B3LYP predicts that Cd₃Hg₃Se₅Te in P3m1 has a calculated E_g^dir of 0.150 eV.
r²SCAN gives AcLuO₂Se in C2/m a static relative permittivity of 14.4.
PET-OMat-S (machine-learned potential) gives YLuZrP₃ in Cmcm an enthalpy of formation of -1.53 eV per atom.
GGA-PBEsol gives ScRh2PtB in P4/mmm a V/N of 13.8 Å³ per atom.
mBEEF predicts that Zr₂CdC in P6₃/mmc (remark: doubtful: it includes the strain energy of another functional's geometry) has an enthalpy of formation of -0.64 eV per atom.
HSE gives Mo₂Cr₃Fe in R-3m (+3% uniaxial strain along [11-20]) a calculated band gap E_g of 0.00 eV.
r²SCAN gives α-V2O5 in Pmmn (+1% biaxial strain in the (001) plane) (remark: doubtful: two programs disagree under PBEsol) a static relative permittivity of 19.2. In the lab, unstrained V2O5 (Pmmn) shows a static permittivity of 13.84.
HSE predicts that ordered Sn₀.₄Si₀.₂Ge₀.₄ in R3m (at 6 GPa) has a calculated band gap E_g of 0.00 eV.
GGA-PBEsol gives KGaSe₂ in I4/mcm a V/N of 25.5 Å³ per atom.
r²SCAN gives CdCoOS in P4/nmm a net spin moment of 0.65 μB per atom.
GGA-PBEsol gives Li₇O₂Cl₃ in I4/mmm a min. optical phonon freq. at Γ (imag. as negative) of 105.6 cm^-1, a mean clamped-ion dielectric constant of 3.165, a static refractive index n(0) averaged over directions of 1.779 and a birefringence (n_e − n_o) of -0.004.
r²SCAN+SOC gives SrAuPdSi₂ in I-4m2 an enthalpy of formation of -0.66 eV per atom.